Computed values

According to LDA+SOC, tetragonal Ag1 Mg1 Zn2 [P4/mmm] has a DOS within ~0.2 eV of EF of 0.292 states/eV per atom and an average vF of 11.49 10⁵ m/s.

At the HISS level, tetragonal Co1 Ga1 Ni2 [P4/mmm] (remark: doubtful: the cell isn't fully relaxed) shows a DOS within ~0.2 eV of EF of 0.190 states/eV per atom, a spin polarisation in the vicinity of the Fermi level of 14.83 % and a largest on-site spin moment of 1.886 μB.

According to r2SCAN meta-GGA, LaNiCuSi2 [I-4m2] has a DOS within ~0.2 eV of EF of 0.422 states/eV per atom, a direction-averaged Drude plasma frequency of 5.151 eV, an ωp (basal plane) of 4.759 eV, an ωp ∥ c of 5.856 eV, a bulk resistivity × MFP, directional mean of 12.15 10⁻¹⁶ Ω m² and a ρλ perpendicular to the c-axis of 14.04 10⁻¹⁶ Ω m².

According to DFT (PBEsol), alpha-VIr [Cmmm] (+1.2% uniaxial strain along [010]) has a DOS within ~0.2 eV of EF of 0.686 states/eV per atom, an average vF of 2.725 10⁵ m/s, a strain energy Es of 1.560 meV per atom and a tension-positive uniaxial stress of 3.177 GPa.

At the HSE06 hybrid DFT level, tetragonal In2 Pd3 Zn1 [P4/mmm] (keeping the Mg2Pd3Zn lattice) shows a DOS within ~0.2 eV of EF of 0.326 states/eV per atom.

According to vdW-DF-cx, orthorhombic Ir3 Mg1 [Imm2] ((001) biaxial strain, ε = -1.5%) has a DOS within ~0.2 eV of EF of 0.464 states/eV per atom, an average vF of 5.622 10⁵ m/s, a strain energy Es of 10.73 meV per atom and an avg. in-plane stress (+ = tension) of -8.161 GPa.

At the HSE06 hybrid DFT level, RuNiAgAl2 [I4mm] (+0.75% biaxial strain in the (001) plane) shows a DOS within ~0.2 eV of EF of 0.247 states/eV per atom.

According to HSE12s, O3-LiMoO2 (at p = 2 GPa) has a DOS within ~0.2 eV of EF of 0.187 states/eV per atom and an average vF of 8.205 10⁵ m/s.

At the HSE06 hybrid DFT level, trigonal Se1 Sn1 Te1 [P-3m1] (+3% biaxial strain parallel to (0001), zero out-of-plane strain) (remark: doubtful) shows a DOS within ~0.2 eV of EF of 0.452 states/eV per atom.

At the DFT (PBEsol) level, hexagonal Ag1 In1 Zr1 [P63/mmc] shows a DOS within ~0.2 eV of EF of 0.728 states/eV per atom, a Voigt–Reuss–Hill shear modulus of 56.65 GPa, a Young's modulus E in the Hill approximation of 145.2 GPa, an elastic stiffness c11 of 207.3 GPa, an elastic stiffness c12 of 84.72 GPa and an elastic stiffness c13 of 65.38 GPa.

At the MS2 level, PtNi2Al3 [P4/mmm] shows a DOS within ~0.2 eV of EF of 0.381 states/eV per atom.

At the r²SCAN+rVV10 level, NbZr2CN2 [Imm2] (on the lattice of HfZr2CN2) shows a DOS within ~0.2 eV of EF of 0.319 states/eV per atom.

According to r²SCAN+SOC, Zr6ZnAg [Pm-3] has a DOS within ~0.2 eV of EF of 1.115 states/eV per atom.

According to WC, RuAu [P4/nmm] (on the lattice of NiAu) has a DOS within ~0.2 eV of EF of 0.907 states/eV per atom and an average vF of 3.728 10⁵ m/s.

At the TM level, Hf2N [I41/amd] shows a DOS within ~0.2 eV of EF of 0.416 states/eV per atom.

At the DFT (PBEsol) level, monoclinic Al1 Cd4 In1 Si2 Sr2 [C2] shows a DOS within ~0.2 eV of EF of 0.229 states/eV per atom, a Voigt–Reuss–Hill shear modulus of 34.00 GPa, a Young's modulus E in the Hill approximation of 84.64 GPa, a Poisson's ratio (Voigt–Reuss–Hill average) of 0.245, a polycrystalline longitudinal sound velocity of 4.125 km/s and a S-wave velocity of the polycrystalline material of 2.399 km/s.